Simulation summary

PBEsol+D3(BJ) gives wurtzite AlSb an energy difference ΔE with respect to the zincblende phase of 5.76 meV atom⁻¹. LDA gives an isolated sheet of ZrS₂ (at the lattice parameters of TiS₂) a calculated band gap of 0.0 eV. r²SCAN+D3(BJ) gives SnSSe [P3m1] (-2.4% biaxial strain in the (0001) plane) an a of 3.653 angstrom, a unit-cell edge length c of 30.96 angstrom, a mass per unit volume of 5.330 g cm⁻³, a mean nearest-neighbour (NN) spacing of 2.608 angstrom, a minimum first-shell distance around Sn of 2.568 angstrom and a longest Sn bond length in the first coordination shell of 2.665 angstrom. PBE0@PBE predicts that a sheet of W2MoS3Se3 (+1% biaxial strain in its plane) (remark: doubtful) has an E_vac − E_VBM of 5.9 eV. LDA gives ZrSi₄GeN₈ [I-4, #82] (remark: doubtful) a harmonic mean of the directional hole effective masses of 2.196 m_e. r²SCAN predicts that SnNb₂Pb₃O₉ [Pm, #6] has a ΔH_f of -2.1 eV/atom. PBE+D2 predicts that In2PAs [R-3m] (remark: doubtful: it includes the strain energy of another functional's geometry) has a ΔH_f of 0.1 eV/atom. LAK predicts that ordered ZnTe₀.₇₅S₀.₂₅ [Cc, #9] (ordered, space group P1, 42% unlike pairs) has a calculated band gap of 1.7 eV.